Calculated properties

With HSE06, we obtain for KInSbH (R3m) a lattice constant a of 4.566 Å, a lattice constant c of 19.57 Å, a density of 3.901 g/cm³, a mean distance to the nearest neighbour of 2.332 Å and a mean distance from K to its 3 nearest neighbours of 2.846 Å. With HSE06, we obtain for MgZn₇S₇Te (P1) a lattice constant a of 3.926 Å, a lattice constant b of 7.523 Å and a lattice constant c of 12.17 Å. With r2SCAN, we obtain for Mg substituting for Ge in chalcopyrite CdGeP2 (I-42d) (1 in 8) a lattice constant a of 5.728 Å, a lattice constant c of 11.09 Å, a mean distance from the doped site to its 4 nearest neighbours of 2.500 Å and a change in volume per atom of 1.293 %. With r2SCAN, we obtain for the point defect Ni_Au (site 2 of 4) in Au₉AgIn₂ intermetallic (P4/mmm) (1/18 substitution) a lattice constant a of 4.138 Å, a lattice constant c of 12.44 Å, a mean distance from the doped site to its 12 nearest neighbours of 2.883 Å and a change in volume per atom of -1.711 %. Calculations on the point defect B_C in MgSc₂CSb (P2/m) (1/6 substitution) with r2SCAN yield a lattice constant a of 4.357 Å, a lattice constant b of 4.584 Å, a lattice constant c of 4.584 Å, a mean distance from the doped site to its 6 nearest neighbours of 2.282 Å and a change in volume per atom of 1.234 %. With r2SCAN, we obtain for the point defect Ge_In (next to 1 As and 3 Sb) in In₃AlAs₂Sb₂ (R3m) (1/12 substitution) a lattice constant a of 4.400 Å, a lattice constant c of 43.19 Å, a mean distance from the doped site to its 4 nearest neighbours of 2.639 Å and a change in volume per atom of -0.500 %. With r2SCAN, we obtain for palladium tin selenide (Pd₅SnSe) (P4/mmm) a lattice constant a of 4.104 Å and a lattice constant c of 6.935 Å. With r2SCAN, we obtain for the point defect Hf_Zr (site 1 of 2) in MgZr₆Sn intermetallic (P6̄m2) (1/18 substitution) a lattice constant a of 6.325 Å, a lattice constant c of 5.165 Å, a mean distance from the doped site to its 12 nearest neighbours of 3.156 Å and a change in volume per atom of -0.185 %. Calculations on the point defect Si_Al in ordered ZrIn₀.₅Al₀.₅ (P4/mmm) (1/8 substitution) with r2SCAN yield a lattice constant a of 3.074 Å, a lattice constant c of 8.657 Å, a mean distance from the doped site to its 12 nearest neighbours of 2.987 Å and a change in volume per atom of -0.588 %. With r2SCAN, we obtain for the point defect Te_Se (site 2 of 5) in ordered Hg₀.₄Zn₀.₆Se (Cm) (1/15 substitution) a lattice constant a of 13.83 Å, a lattice constant b of 4.150 Å, a lattice constant c of 10.20 Å, a mean distance from the doped site to its 4 nearest neighbours of 2.661 Å and a change in volume per atom of 1.423 %. Calculations on TiNi2Al (Fm-3m) with PBEsol yield a lattice constant a of 5.826 Å. In the lab, it shows a = 5.85 Å (L2_1 (Heusler)). Calculations on cubic CaSiO₃ perovskite (Pm3̄m) with HSE06 yield a lattice constant a of 3.567 Å, a density of 4.249 g/cm³, a mean distance to the nearest neighbour of 1.931 Å and a mean distance from Si to its 6 nearest neighbours of 1.784 Å. When CaSiO3 (Pm-3m) is measured, the density is 4.25 g/cm³ (perovskite). Calculations on the point defect Pb_W in tungsten boride (WB) (C2/c) (1/14 substitution) with r2SCAN yield a lattice constant a of 3.215 Å, a lattice constant b of 8.575 Å, a lattice constant c of 3.091 Å, a mean distance from the doped site to its 7 nearest neighbours of 2.534 Å and a change in volume per atom of 3.001 %. With r2SCAN, we obtain for the point defect Pb_B (4-fold site) in magnesium boride (MgB₄) (Pnma) (1/32 substitution) a lattice constant a of 5.712 Å, a lattice constant b of 4.455 Å, a lattice constant c of 7.544 Å, a mean distance from the doped site to its 4 nearest neighbours of 2.296 Å and a change in volume per atom of 8.053 %. Calculations on the point defect Cl_Te (3-fold site) in iron telluride (Fe₃Te₄) (R3̄) (1/16 substitution) with r2SCAN yield a lattice constant a of 10.06 Å, a lattice constant c of 11.21 Å, a mean distance from the doped site to its 3 nearest neighbours of 2.392 Å and a change in volume per atom of 0.117 %. With PBEsol, we obtain for the point defect Gd_Pb in rocksalt PbTe (Fm3̄m) (1/16 substitution) a lattice constant a of 6.439 Å, a mean distance from the doped site to its 6 nearest neighbours of 3.139 Å and a change in volume per atom of -0.258 %. Calculations on Ga2PBi (I-42d) with r2SCAN yield a lattice constant a of 5.903 Å, a lattice constant c of 11.63 Å, a density of 6.220 g/cm³, a mean distance to the nearest neighbour of 2.472 Å and a shortest distance between two atoms of 2.391 Å. Calculations on the point defect Cd_Mg (site 2 of 3) in SrMg₉Y₂ intermetallic (C2/m) (1/27 substitution) with PBEsol yield a lattice constant a of 10.49 Å, a lattice constant b of 6.064 Å, a lattice constant c of 10.45 Å, a mean distance from the doped site to its 6 nearest neighbours of 3.039 Å and a change in volume per atom of -0.613 %. With r2SCAN, we obtain for Al substituting for Si (site 1 of 2) in HfSiC2 (P63mc) (25% Al) a lattice constant a of 3.323 Å, a lattice constant c of 22.38 Å, a mean distance from the doped site to its 4 nearest neighbours of 2.046 Å and a change in volume per atom of 2.341 %. With r2SCAN, we obtain for PdAu₃Cu₂In₃ intermetallic (P6̄2m) a lattice constant a of 7.627 Å, a lattice constant c of 3.084 Å, a density of 12.49 g/cm³, a mean distance to the nearest neighbour of 2.746 Å and a shortest distance between two atoms of 2.710 Å. With r2SCAN, we obtain for In₄NP₃ (Pmm2) a lattice constant a of 4.008 Å, a lattice constant b of 8.092 Å and a lattice constant c of 5.629 Å. Calculations on a two-dimensional structure of Hf₂PtSe₄Te₂ with HSE06 yield a lattice constant a of 3.832 Å, a lattice constant b of 19.27 Å and a height between the outermost atoms of 3.452 Å. With r2SCAN, we obtain for ordered LaTe₀.₇₅S₀.₂₅ (R3̄m) a lattice constant a of 4.443 Å and a lattice constant c of 44.81 Å. Calculations on the point defect Li_Ga in Ca₂GaAl₂ intermetallic (C2/m) (1/6 substitution) with r2SCAN yield a lattice constant a of 11.01 Å, a lattice constant b of 4.519 Å, a lattice constant c of 11.09 Å, a mean distance from the doped site to its 4 nearest neighbours of 2.760 Å and a change in volume per atom of 1.137 %.